First-principles data

When an In atom (bonded to 6 O at 2.09 to 2.47 Å) in a-InGaZnO4 (low density, 5.53 g/cc) (quenched structure 2, no defects) is calculated with DFT-r2SCAN (remark: such values missed their lab check, which had only other elements; a learned potential made the glass), the quadrupole coupling C_Q of ¹¹⁵In is 231 MHz and the field-gradient asymmetry η is 0.81.